Computed values

BaSr3Ca2Mo2O12 [R3m], holes by HSE06+SOC → (PF/τ)_max (300 K) 28 ×10¹⁰ W/(m K² s), (PF/τ)_max (600 K) 45 ×10¹⁰ W/(m K² s), (PF/τ)_max (900 K) 53 ×10¹⁰ W/(m K² s)
BaHfS₃ (barium hafnium sulfide) [#62], n-type carriers by r²SCAN+SOC → (PF/τ)_max (300 K) 17 ×10¹⁰ W/(m K² s), (PF/τ)_max (600 K) 45 ×10¹⁰ W/(m K² s), (PF/τ)_max (900 K) 72 ×10¹⁰ W/(m K² s)